Computed values

the reaction Mo(C2H5)F4* → MoF4* + C2H5* on Mo(110) was studied in rev-vdW-DF2 (remark: this method puts whole depositions too far uphill), where its surface reaction energy ΔE, each adsorbate in its own cell equals -0.76 eV.
Within HSE06 on r²SCAN geometries, an O atom (bonded to 1 Ga and 2 Zn; 3.27 Å from the defect) at interstitial H (charge -1; as a hydroxyl; nearest metals Zn at 2.4 Å, Ga at 2.4 Å, Ga at 2.5 Å, Ga at 2.6 Å and In at 2.7 Å) in underdense amorphous InGaZnO4 of density 5.53 g/cm³ (remark: such values missed their lab check; a learned potential made the glass; metals trap two of the electrons, and in HSE06 such forms are almost never as stable as charge +1; includes a lasting rearrangement of the glass) is found to have a C_Q (e²qQ/h) of ¹⁷O of 4.30 MHz.